interstitial C at the asymmetric 53-degree grain boundary (12 -10 -2 3)/(-4 -6 10 13) in hcp Ru, site ranked 117 of 123 from the most stable by a learned potential, 0.77 solute atoms per nm² by r2SCAN (remark: not checked against measurements) => E_seg relative to the most stable site in bulk Ru (negative if bound) 0.61 eV